{"compound": "the reaction C2H4* → 2 CH2* on Ir(100)", "method": "optB88-vdW//rev-vdW-DF2", "remark": "not checked against measurements", "ΔEr (each adsorbed species calculated separately) [eV]": 0.02}
{"compound": "amorphous In-Zn mixed oxide with a molar In-to-Zn ratio of 1:3", "system": "O atom (bonded to 1 In and 3 Zn; 2.49 Å from the defect) at an O vacancy holding one H (charge -1; as H on metal; the missing O was bonded to 2 In and 2 Zn; nearest metals Zn at 1.9 Å, In at 1.9 Å, Zn at 2.1 Å, In at 2.4 Å and Zn at 2.7 Å)", "method": "r²SCAN", "remark": "such values missed their lab check; a learned potential made the glass; it may ionize in a larger cell; metals trap two of the electrons, and in HSE06 such forms are almost never as stable as charge +1; the sign means little, as η is near 1", "¹⁷O NMR quadrupolar coupling parameter C_Q [MHz]": 1.04, "η (EFG)": 0.90}
{"compound": "β-Si3N4(0001) with 6.0 NH2/nm² and 6.0 NH/nm²", "system": "band of the C-C stretch of CH3 bonded to C (mixed with the wag of CH2 bonded to C and Si; one mode per cell) at the reacting site after the step N-H* + Si(nPr)(OMe)3 → N-Si(nPr)(OMe)2* + MeOH, cell area 1.5 nm²", "method": "rev-vdW-DF2", "remark": "the product may have lower forms", "average length of the stretching bonds [Å]": 1.529}
{"compound": "hydroxylated α-cristobalite SiO2(101) (single silanols, 4.9 OH/nm²)", "system": "band of the O-H stretch of hydrogen-bonded OH bonded to Ru and Si (one mode per cell) at the reacting site after the step O-Ru(C5H5)(CO)2* + H2O → O-Ru(OH)(CO)2* + CpH (earlier: RuCpEt(CO)2 binds at O-H and loses Et as C2H6), cell area 1.6 nm²", "method": "r2SCAN+rVV10", "remark": "not checked against measurements; the product may have lower forms", "infrared band strength per cell for out-of-plane polarisation [km/mol]": 53}
{"compound": "amorphous Al2O3 with 7.2 OH groups/nm²", "system": "C atom (in a molecule with no bond to the surface; bonded to 3 C and Ru; one of 3 alike) of intact adsorbed (2,4-dimethylpentadienyl)(ethylcyclopentadienyl)ruthenium, surface coverage 0.90 nm⁻²", "method": "HSE06 ΔSCF on r2SCAN+rVV10 geometries", "remark": "its lab check passed, but had no case like this; one small patch, and a learned potential made the glass; the surface is metastable, as it has a lower form", "binding energy Eb of the carbon 1s level with respect to the vacuum level of the surface without adsorbates (calibrated to one measured line) [eV]": 290.00}
{"compound": "short-circuited Ru(0001)/Hf0.5Zr0.5O2(111)/Ru(0001) capacitor with a polar Pca2_1 film", "system": "6 cation planes thick, ordered alloy, hcp Ru strained to fit the film, abrupt single-domain model, polarization counted from cubic fluorite, with In in place of all the outermost cations and 1/2 O removed for each outermost cation at its top interface", "method": "PBEsol on r2SCAN+rVV10 geometries", "remark": "not checked against measurements; such voltages were far off in lab checks, mostly with the wrong sign", "built-in bias from the top-minus-bottom electron barrier difference at zero electric displacement [V]": 0.75}
{"compound": "aqueous cleavage of the Sn-O bond of Sn(OH)3-OGa(OH)2(H2O) (a cluster model of an oxide of In, Ga, Zn or Sn, such as IGZO or ITO) by H2O2 (keeping its O-O bond)", "system": "pathway with the entering group first bound to the metal, at 1 M etchant with 3 more explicit waters", "method": "ωB97M-V/C-PCM//B3LYP-D4", "remark": "this method missed its lab check; includes the metal's uptake of water; the metal may hold too few waters; forms with a further bridge, which can be much lower, were left out", "ΔG(separated reactants → product complex) at 25 °C [kJ/mol]": -46.5}
{"compound": "ordered Mg0.125Zn0.875Se", "space_group": "F-43m, No. 216", "system": "Bi dopant on a Zn site, ordered alloy, Wyckoff position 4b, coordinated by 4 Se at an average distance of 2.47 Å", "method": "HSE06", "remark": "a further charge may be stable", "highest thermodynamically stable charge state [e]": 1, "lowest stable net charge [e]": 0.00}
{"compound": "solid phase of OsF6", "system": "molecular crystal, space group Pnma, Z = 4", "method": "rev-vdW-DF2", "remark": "the crystal's vibrations may need more k-points; the crystal's electronic state is unsure", "lowest zone-center optical phonon frequency [cm-1]": 26}
{"compound": "first-order saddle point on the gas-phase protolysis pathway from GaH2(C2H5) + H2 to GaH3 + C2H6", "system": "on the singlet potential energy surface", "method": "ωB97X-D3(BJ)", "Ga-C distance (breaking bond) [Å]": 2.19, "Ga-C Mayer bond order (breaking bond)": 0.60, "breaking H-H bond distance [Å]": 1.07, "Mayer bond index of the cleaving H–H bond": 0.39, "Ga-H distance (forming bond) [Å]": 1.77, "Mayer bond order between the bond-forming Ga and H atoms": 0.48}
{"compound": "F at the symmetric (11-22)[1-100] tilt GB in Ru (hcp)", "system": "substitutional at Ru site, 1.06 solute atoms/nm²", "method": "PBEsol + Landauer transport", "remark": "the same calculation in r2SCAN missed its lab check on pure metals' clean boundaries; may not be converged", "solute-induced increase in specific grain boundary resistance [fΩ m²]": 0.094, "areal resistance [fΩ m²]": 0.487, "mean probability of electron backscattering at the interface [%]": 44.9, "Landauer G/A [×10¹⁵ S/m²]": 0.9215}
{"compound": "a free-standing (101) film of 8 cation layers cut from tetragonal (P42/nmc) ZrO2", "system": "indexed on a 3.6 × 3.6 × 5.2 Å cell, with 4 × (O replaced by 2 F) on each face per 45 Å² cell", "method": "r2SCAN+rVV10", "remark": "the same calculation in HSE06 missed its lab check; it may have no barrier to the lower form; only metastable; the k-mesh can miss a band edge", "ionisation potential from the bulk valence band maximum at the lower-vacuum-level face [eV]": 8.32}
{"compound": "diamond(001)-2×1 with H on all other surface sites", "system": "reaction C2H2(g) → C2H2* (addition to dangling bonds; one C atom bonds to each site) at the two atoms of one dimer (bare C and bare C), 1.01 nm² surface cell", "method": "rev-vdW-DF2//r2SCAN+rVV10", "remark": "not checked against measurements", "adsorption energy prior to reaction, negative for binding [eV]": -0.22, "E(product) − E(separated reactants) [eV]": -3.59}
{"compound": "the reaction TiCpCl3(g) + 3 SiH3Cl(g) → TiSi2(s) + CpH(g) + SiCl2(g) + 2 H2(g) + 4 HCl(g)", "method": "rev-vdW-DF2", "remark": "this method missed its lab check, putting depositions too far uphill", "reaction energy from total electronic energies [eV]": 4.85, "reaction free energy at 200 °C with each gas at 1 bar [eV]": 2.35, "reaction free energy at 300 °C with each gas at 1 bar [eV]": 1.87, "reaction free energy at 400 °C with each gas at 1 bar [eV]": 1.38}
{"compound": "zinc-blende GaAs", "space_group": "F-43m", "system": "F on As's site, charge 0, C2v symmetry, atom: the defect's F, with 2 Ga as neighbours", "method": "r²SCAN", "∠(Ga–F–Ga) [°]": 153}
{"compound": "ordered Sc0.125Al0.875N", "space_group": "Cm, No. 8", "system": "Mn interstitial, chemically ordered alloy, elemental reservoirs (Δμi = 0 for all species)", "method": "HSE06", "remark": "a lower state may be missing; a hybrid suits this metal reservoir poorly; not checked against measurements", "ΔEf(q = -1) with the Fermi energy at the VBM [eV]": 10.49}
{"compound": "short-circuited TiN(111)/Hf0.5Zr0.5O2(001)/TiN(111) capacitor with a polar Pca2_1 film and Ti-terminated electrodes", "system": "8 cation planes thick, ordered alloy, rock-salt TiN strained to fit the film, abrupt single-domain model, polarization counted from cubic fluorite, with W in place of all the outermost cations and 1 O added for each outermost cation at its top interface, polarized toward the top interface", "method": "LDA on r2SCAN+rVV10 geometries", "remark": "the same calculation in HSE06 missed its lab check; sensitive to spin", "Φn (P pointing away from the interface) [eV]": 0.85, "Φn (P pointing toward the interface) [eV]": 2.00, "p-type SBH (polarization away from the interface) [eV]": 3.20, "φBp at the interface where P points from the film into the electrode [eV]": 2.05}
{"compound": "the gas-phase protolysis Mo(CH2CHCH2)Cp(CO)2 + (CH3)3CNH2 → Mo((CH3)3CNH)Cp(CO)2 + CH3CHCH2", "method": "PBE0-D3(BJ)//ωB97X-D3(BJ)", "remark": "the same calculation in ωB97M-V missed its lab check on activation energies", "298 K activation enthalpy for the singlet channel measured from the separated-reactant asymptote [kJ/mol]": 115.3}
{"compound": "rutile SnO2, clean (110) surface", "system": "ordered monolayer of the thiol C11H25NS (R-SH → RS* + H*, R = 11-aminoundecyl, H* on a surface anion), 2-molecule cell, 4.66 molecules/nm²", "method": "rev-vdW-DF2", "remark": "this kind of calculation missed its lab check; sensitive to the slab's thickness; such tilts were far too large", "average angle between the molecular tails and the surface normal [°]": 30.5}
{"compound": "BN", "space_group": "F-43m", "system": "vanadium (V, which isn't a vacancy) on B's site, charge 0, spin 1, about Td symmetry, nucleus: B with 4 N at 1.56 to 1.57 Å, 4.42 Å from the atom with the most spin, mean of 12 alike", "method": "HSE06", "¹¹B nuclear quadrupole coupling eQV_zz/h [MHz]": 0.02, "net spin within the atom's Voronoi cell [electrons]": 0.000}
{"compound": "gaseous NbF5(OMe2)⁻", "system": "doublet, anion of: (dimethyl ether)pentafluoroniobium", "method": "ωB97X-D3(BJ)", "zero-point energy [eV]": 2.504}
{"compound": "hexagonal GaN", "system": "B dopant on a Ga site neighboring an In dopant on a Ga site, charge +1, C1 symmetry, local vibrational mode: the 2nd highest of 9", "method": "r²SCAN", "fraction of the mode's kinetic energy localized on the defect's B atom": 0.59, "fractional contribution to the kinetic energy of the mode from one nitrogen atom located 1.52 Å from the defect boron": 0.20, "fractional contribution to the kinetic energy of the mode from one nitrogen atom located 1.51 Å from the defect boron": 0.11, "fractional contribution to the kinetic energy of the mode from one nitrogen atom located 1.55 Å from the defect boron": 0.05, "angle between the c axis and the displacement of the defect B atom [°]": 89}
{"compound": "amorphous In-Ga-Zn oxide (In:Ga:Zn = 3:2:1)", "system": "O atom (bonded to 1 In and 2 Ga; 3.09 Å from the defect) at an O vacancy holding one H (charge +1; as H on metal; the missing O was bonded to 2 In, 1 Ga and 1 Zn; nearest metals Ga at 1.8 Å, Zn at 2.1 Å, In at 2.2 Å, In at 2.5 Å and In at 3.4 Å)", "method": "r²SCAN", "remark": "not checked against measurements; a learned potential made the glass; without the cell's charged background, about 0.2 eV higher per unit of positive charge; with the core hole its sign may differ", "initial-state ΔBE(O 1s) vs. the O mean in the defect-free film [eV]": -0.22, "O 1s binding energy shift in the initial-state approximation, relative to the same atom without the defect [eV]": -0.04}
{"compound": "surface reaction CHCCHCHC_ads → CCHCHC_ads + CH_ads on Ni2Al3(10-11), Al termination", "method": "RPBE//rev-vdW-DF2", "remark": "not checked against measurements", "ΔEr (each adsorbed species calculated separately) [eV]": -0.60}
{"compound": "a-InGaZnO (In:Ga:Zn = 10:1:1)", "system": "O atom (bonded to 3 In and 1 Zn; 3.43 Å from the defect) at an O vacancy holding one H (charge -1; as H on metal; the missing O was bonded to 4 In; nearest metals In at 1.7 Å, In at 1.9 Å, In at 2.6 Å, In at 2.6 Å and In at 4.0 Å)", "method": "LAK on r2SCAN geometries", "remark": "such values missed their lab check; a learned potential made the glass; it may ionize in a larger cell; metals trap two of the electrons, and in HSE06 such forms are almost never as stable as charge +1", "¹⁷O NMR quadrupolar coupling parameter C_Q [MHz]": -1.94}
{"compound": "cubic Y2O3", "system": "Ca dopant on an Y site neighboring a Ge dopant on an Y site, charge +1, spin 1/2, on the Y site with 6 O at a mean 2.28 Å and the Y site with 6 O at a mean 2.28 Å, about C1 symmetry, nucleus: Y with 6 O at 2.20 to 2.46 Å, 2.23 Å from the atom with the most spin", "method": "PBEsol on HSE06 geometries", "remark": "the isotropic part lacks core polarization", "⁸⁹Y Fermi contact coupling a_iso [MHz]": 7.05, "anisotropic ⁸⁹Y hyperfine parameter b (A∥ = a + 2b) [MHz]": 0.14}
{"compound": "atomic I adsorbed on Ni/Si-terminated NiSi(111) precovered with 1.3 iPr-amd per nm²", "system": "1.54 nm² cell, iPr-amd: N,N'-diisopropylacetamidinate", "method": "RPBE//rev-vdW-DF2", "remark": "the same calculation in rev-vdW-DF2 missed its lab check on clean surfaces; the layer rearranges into a higher form than its reference, and a lower one may exist; the clean surface's cell may differ in width", "weakening of adsorption relative to the clean surface (positive if weaker) [eV]": 0.62}
{"compound": "a shorted capacitor of polar (Pca21) HfO2 (111) between Ru(0001) electrodes", "system": "6 cation planes thick, hcp Ru strained to fit the film, abrupt single-domain model, polarization counted from cubic fluorite, with 1 O removed for each outermost cation at its top interface, polarized toward the top interface", "method": "RPBE on r2SCAN+rVV10 geometries", "remark": "not checked against measurements; includes any change in the interface's reconstruction", "uncorrected oxygen removal energy at the stoichiometric interface with respect to O2 at 0 K [eV per O removed]": 3.57}
{"compound": "Si2N2O", "space_group": "Cmc21", "system": "C on N's site, net spin 1 μB at charge 0 and 0 μB at charge -1", "method": "r²SCAN", "remark": "such values missed their lab check", "Franck–Condon energy EFC in final charge state 0, from the ground-state geometry of initial charge state -1 [eV]": 0.92, "Huang–Rhys factor in charge state 0, starting from the geometry of charge state -1": 13, "effective vibrational energy ħΩ of the charge 0 state along the 0/-1 configuration coordinate [meV]": 62, "Franck–Condon energy EFC in final charge state -1, from the ground-state geometry of initial charge state 0 [eV]": 0.95, "Huang–Rhys factor in charge state -1, starting from the geometry of charge state 0": 13, "effective vibrational energy ħΩ of the charge -1 state along the 0/-1 configuration coordinate [meV]": 65}
{"compound": "Σ5 (110)/(7-10)[001] asymmetric tilt grain boundary in bcc Fe", "method": "r²SCAN", "remark": "not checked against measurements; r2SCAN probably overstates its magnetism", "work of separation relative to the crystal's relaxed free surfaces [J/m²]": 3.47}
{"compound": "interstitial C at the coincidence interface of tetragonal MoSi2(110) with O-terminated α-quartz SiO2(0001)", "system": "area per solute 1.59 nm², supercell with 9:7 surface cells, rotation angle 19°, in-plane strains in SiO2 of 4.4% and 4%", "method": "r²SCAN", "remark": "not checked against measurements; an idealized interface, with no sites tried inside the SiO2; the partner has distorted", "segregation energy for the energetically preferred site, interstitial solute in bulk MoSi2 as reference (negative = stable segregation) [eV]": -4.53}
{"compound": "ordered AlSb0.5As0.5", "space_group": "P-4m2, No. 115", "system": "Cr interstitial, chemically ordered alloy, elemental reservoirs (Δμi = 0 for all species)", "method": "rev-vdW-DF2 with HSE06 band edges", "remark": "a lower state may be missing; not checked against measurements", "defect formation energy with EF halfway between the VBM and CBM [eV]": 1.96, "preferred defect charge q with the electron chemical potential at mid-gap [e]": 1}